Within PBEsol, the neutral v(Ni) defect (site 1 of 2) in ZnNi6Mn [P-6m2] (24-atom supercell) is found to have a density of states within about 0.4 eV of the Fermi level of 1.184 states/eV per atom, a spin polarisation near the Fermi level of -13.28 %, a net spin moment of the cell of 16.35 μB and a largest spin moment on one atom of 3.116 μB. Within r2SCAN, Yb substituting for Ba in cubic perovskite BaNbO3 [Pm-3m] (1 in 8) (remark: doubtful) is found to have a density of states within about 0.4 eV of the Fermi level of 0.400 states/eV per atom. The Ru(Ir) defect (11-fold site) in Ir3Ta2Mg2 [R-3m] (1 in every 12 substituted) was studied in HISS, where its density of states within about 0.4 eV of the Fermi level equals 0.278 states/eV per atom. Ge substituting for C in CV2 [P-3m1] (1 in 9) was studied in r2SCAN, where its density of states within about 0.4 eV of the Fermi level equals 0.616 states/eV per atom. The neutral Ta(Ni) defect in Ni4RhTa [F-43m] (24-atom supercell) was studied in MS2, where its density of states within about 0.4 eV of the Fermi level equals 0.830 states/eV per atom. Within HSE06, the Zn(Sn) defect in SnTi3 [Pm-3m] (1 in every 8 substituted) is found to have a density of states within about 0.4 eV of the Fermi level of 0.908 states/eV per atom. Within optB88-vdW, Al4RhCoIr [Amm2] is found to have a density of states within about 0.4 eV of the Fermi level of 0.420 states/eV per atom. The neutral W(Nb) defect (site 2 of 4) in W3Nb4 [P1] (35-atom supercell) was studied in PBEsol (remark: doubtful: it relaxed to a cell whose proportions differ from the given one's by over 8%), where its density of states within about 0.4 eV of the Fermi level equals 0.747 states/eV per atom. The Cu(V) defect in L12 Ir3V (1 in every 8 substituted) was studied in PBEsol, where its density of states within about 0.4 eV of the Fermi level equals 0.696 states/eV per atom. Within TM, the Lu(La) defect in Al2Ga2La [I4/mmm] (1 in every 9 substituted) is found to have a density of states within about 0.4 eV of the Fermi level of 0.440 states/eV per atom. Within optB88-vdW, the neutral In(Pd) defect in InCuPd2Sc4 [R-3m] (32-atom supercell) is found to have a density of states within about 0.4 eV of the Fermi level of 0.787 states/eV per atom. Within PBEsol, the Mn(W) defect (14-fold site) in W7Ta [Pm-3] (3.57% Mn-doped) is found to have a density of states within about 0.4 eV of the Fermi level of 0.574 states/eV per atom. Within PBEsol, the neutral v(Ta) defect (site 2 of 3) in Mo6Ta5Zr [C2/m] (24-atom supercell) (remark: doubtful: it relaxed to a cell whose proportions differ from the given one's by over 8%) is found to have a density of states within about 0.4 eV of the Fermi level of 0.951 states/eV per atom. Within HSE06, the Sr(Y) defect in GaScY [P4/nmm] (1 in every 8 substituted) is found to have a density of states within about 0.4 eV of the Fermi level of 0.773 states/eV per atom. ZrTiSe4 [P2/m] was studied in TM, where its density of states within about 0.4 eV of the Fermi level equals 0.231 states/eV per atom. The Rh(Ti) defect (11-fold site) in omega-Ti (1 in every 36 substituted) was studied in HISS, where its density of states within about 0.4 eV of the Fermi level equals 0.530 states/eV per atom.